formula; space group; functional; E above hull [meV/atom]; cohesive energy (E_coh) [eV per atom]; mass density [g/cm3]; SOC-corrected formation energy [eV per atom]
KY(TeO3)2; Pnma; r²SCAN; 0.0; 4.69; 4.52; -2.029